## CaMg2F6 (C2/m)
DFT (r2SCAN) results
first-neighbor distance r(Mg–F): 1.94 Å
first-neighbor distance r(Ca–F): 2.26 Å